Calculations on Cu<sub>3</sub>Pt<sub>2</sub> [I4/mmm] with optB88-vdW yield a computed band gap of 0.00 eV.
Calculations on Sr2Ti2Sb2OF2 [I4/mmm] (+0.75% biaxial strain in the (001) plane) with r²SCAN yield a lowest optical phonon at the zone centre (negative if imaginary) of 76.52 cm⁻¹.